Simulation summary

Boltzmann equation in the hybrid HSE06 gives ScV2O6 (space group #8) (temperature: 300) a HSE06-BTE average phonon linewidth normalized by frequency at 300 K of 4.40 % and a wave-like tunneling fraction of κL at 300 K from the Boltzmann transport equation with HSE06 of 17.43 %. Boltzmann equation in the hybrid HSE06 predicts that defect chalcopyrite CoGa2S4 (temperature: 300) has a HSE06-BTE average phonon linewidth normalized by frequency at 300 K of 0.65 % and a wave-like tunneling fraction of κL at 300 K from the Boltzmann transport equation with HSE06 of 0.34 %. Boltzmann equation in the hybrid HSE06 predicts that LaCoN3 (space group #14) (temperature: 300) has a HSE06-BTE average phonon linewidth normalized by frequency at 300 K of 3.61 % and a wave-like tunneling fraction of κL at 300 K from the Boltzmann transport equation with HSE06 of 11.40 %. Boltzmann equation in the hybrid HSE06 predicts that CsK2Sc(PO4)2 (space group #164) (temperature: 300) has a HSE06-BTE average phonon linewidth normalized by frequency at 300 K of 9.31 %. Boltzmann equation in the hybrid HSE06 predicts that Ba2CuTeO6 (space group #139) (temperature: 300, grain: 20) has a HSE06-BTE average phonon linewidth normalized by frequency at 300 K of 3.16 % and a wave-like tunneling fraction of κL at 300 K from the Boltzmann transport equation with HSE06 of 9.19 %. Boltzmann equation in the hybrid HSE06 gives fluorite CdF2 (temperature: 300) a HSE06-BTE average phonon linewidth normalized by frequency at 300 K of 11.88 %. Boltzmann equation in the hybrid HSE06 predicts that GdVO4 (space group #141) (temperature: 300) has a HSE06-BTE average phonon linewidth normalized by frequency at 300 K of 1.91 %. Boltzmann equation in the hybrid HSE06 predicts that SrMn2P2 (space group #139) (temperature: 300) has a HSE06-BTE average phonon linewidth normalized by frequency at 300 K of 1.76 % and a wave-like tunneling fraction of κL at 300 K from the Boltzmann transport equation with HSE06 of 3.32 %. Boltzmann equation in the hybrid HSE06 predicts that Zn3Mo2O9 (space group #11) has a HSE06-BTE average phonon linewidth normalized by frequency at 300 K of 13.88 %. Boltzmann equation in the hybrid HSE06 gives Mo2O3 (space group #167) (temperature: 300) a HSE06-BTE average phonon linewidth normalized by frequency at 300 K of 2.29 % and a wave-like tunneling fraction of κL at 300 K from the Boltzmann transport equation with HSE06 of 4.39 %. Boltzmann equation in the hybrid HSE06 gives Cu6ZnFe2Ge3S12 (space group I-4) (temperature: 300) a HSE06-BTE average phonon linewidth normalized by frequency at 300 K of 3.46 %. Boltzmann equation in the hybrid HSE06 gives GdTiSbO6 (space group #149) (temperature: 300) a HSE06-BTE average phonon linewidth normalized by frequency at 300 K of 1.72 % and a wave-like tunneling fraction of κL at 300 K from the Boltzmann transport equation with HSE06 of 3.33 %. Boltzmann equation in the hybrid HSE06 predicts that Li2SnSe3 (space group #12) (temperature: 300) has a HSE06-BTE average phonon linewidth normalized by frequency at 300 K of 19.72 %. Boltzmann equation in the hybrid HSE06 gives VB2O4 (space group #15) (temperature: 300) a HSE06-BTE average phonon linewidth normalized by frequency at 300 K of 0.46 % and a wave-like tunneling fraction of κL at 300 K from the Boltzmann transport equation with HSE06 of 0.80 %. Boltzmann equation in the hybrid HSE06 predicts that FeO (space group C2/c) (temperature: 300, grain: 1) has a HSE06-BTE average phonon linewidth normalized by frequency at 300 K of 4.10 % and a wave-like tunneling fraction of κL at 300 K from the Boltzmann transport equation with HSE06 of 4.42 %. Boltzmann equation in the hybrid HSE06+D3 predicts that CrSiSe3 (space group #148) (temperature: 300) has a HSE06-BTE average phonon linewidth normalized by frequency at 300 K of 0.50 % and a wave-like tunneling fraction of κL at 300 K from the Boltzmann transport equation with HSE06 of 1.00 %. Boltzmann equation in the hybrid HSE06 predicts that Bi2FeGaO6 (space group P1) (temperature: 300) has a HSE06-BTE average phonon linewidth normalized by frequency at 300 K of 5.24 % and a wave-like tunneling fraction of κL at 300 K from the Boltzmann transport equation with HSE06 of 19.78 %. Boltzmann equation in the hybrid HSE06 gives perovskite ScVO3 (temperature: 300) a HSE06-BTE average phonon linewidth normalized by frequency at 300 K of 2.99 % and a wave-like tunneling fraction of κL at 300 K from the Boltzmann transport equation with HSE06 of 17.57 %. Boltzmann equation in the hybrid HSE06 gives BaNi2F6 (space group Pnma) (temperature: 300, grain: 50) a HSE06-BTE average phonon linewidth normalized by frequency at 300 K of 3.44 % and a wave-like tunneling fraction of κL at 300 K from the Boltzmann transport equation with HSE06 of 20.75 %.